Hf1 Pd10 V1 (space group C2/m, #12) | PBEsol | volume: 14.7 Å³/atom
RbCN (space group Pmmn) | HSE06 | isotropic aggregate V_S: 1.406 km s⁻¹ | Debye temperature Θ_D from the average sound velocity: 157.2 K